When Mn on Al's site in alpha-Al2O3 (space group R-3c) (charge 0, spin 2, about C1 symmetry, nucleus: Al with 6 O at 1.85 to 1.97 Å, 2.81 Å from the atom with the most spin) is calculated with r²SCAN on HSE06 geometries (remark: the isotropic part lacks core polarization), the ²⁷Al Fermi contact coupling A_iso is 2.73 MHz and the b(²⁷Al) = (A∥ − A_iso)/2 is 0.91 MHz.

We ran HSE06 on Y on Al's site next to a vacancy of Al in wurtzite AlN (space group P63mc) (charge -2, spin 1/2, about Cs symmetry, nucleus: Al with 5 N at 1.86 to 2.23 Å, 1.86 Å from the atom with the most spin) (remark: the isotropic part lacks core polarization) and found that its ²⁷Al Fermi contact coupling A_iso is -32.3 MHz and its b(²⁷Al) = (A∥ − A_iso)/2 is 0.80 MHz.